With r²SCAN+rVV10, we obtain for K2In2Se3 (C2/m) a mean atoms-in-molecules (AIM) basin volume for K of 22.0 Å³, a mean atoms-in-molecules (AIM) basin volume for In of 25.6 Å³ and a mean atoms-in-molecules (AIM) basin volume for Se of 40.4 Å³.

With r2SCAN, we obtain for cubic LuIn3 (Pm-3m, cubic) a mean atoms-in-molecules (AIM) basin volume for Lu of 16.9 Å³ and a mean atoms-in-molecules (AIM) basin volume for In of 26.0 Å³.